Simulation summary

compound, functional, remark, transition-state energy relative to the separately adsorbed reactants [eV]
the reaction IrCp(CO)2* + H* → Ir(CO)2* + CpH* on Si-terminated IrSi(011) (axes b < a < c), r2SCAN+rVV10//rev-vdW-DF2, "the same calculation in rev-vdW-DF2 missed its lab check; the saddle is only one stage's, and another may be higher; DFT didn't follow the whole path; an earlier saddle may be higher", 1.50